Formula, System, Theory, Remark, Kinetic energy of the slab (at 0.7 fs) [eV], Kinetic energy of the slab (at 4 fs) [eV], Kinetic energy of the slab (at 7.3 fs) [eV], Kinetic energy of the slab (at 10.8 fs) [eV], Kinetic energy of the slab (at 14.6 fs) [eV], Kinetic energy of the slab (at 19.7 fs) [eV]
W(100) without adsorbates, "one impact of a neutral 8 eV He atom, normally incident, aimed 1.41 Å from one top-layer W atom and 1.74 Å from another, substrate temperature 0 K, depths relative to the highest substrate atom, negative above it", r²SCAN molecular dynamics, "the total energy wasn't well conserved; one trajectory, not a mean", 0.00, 0.00, 0.00, 0.00, 0.01, 0.09